Calculated properties

We ran GGA-PBEsol on a neutral nickel-on-titanium antisite defect in barium titanium nickel arsenide BaTiNiAs₂ (I4̄m2) (25-atom host supercell, chemical potentials taken from the elemental phases) (remark: doubtful) and found that its formation energy is 1.8 eV.

We ran GGA-PBEsol on a neutral Si vacancy in Zr6FeSi2 (P31m) (27-atom cell, from the pure elements) and found that its formation energy is 3.7 eV.